Simulation summary

r2SCAN meta-GGA gives YNiAl4 [#63] a high-energy cut-off of the phonon spectrum of 52 meV.
r2SCAN meta-GGA gives LaRuSi2 [#11] a high-energy cut-off of the phonon spectrum of 54 meV.
PBEsol+SOC gives Hf6NiSb2 [#189] a high-energy cut-off of the phonon spectrum of 30 meV.
r2SCAN meta-GGA predicts that NiSi [#59] has a high-energy cut-off of the phonon spectrum of 54 meV.